NbSiSb [P4/nmm] by DFT-PBEsol -> second-order elastic constant C33 275.8 GPa, second-order elastic constant C44 114.6 GPa, ħω_p (directional average) 2.407 eV, Drude plasma frequency for light polarized in the basal plane 2.394 eV, free-carrier plasma energy in the c direction 2.432 eV, directionally averaged resistivity–mean free path product 43.80 10⁻¹⁶ Ω m²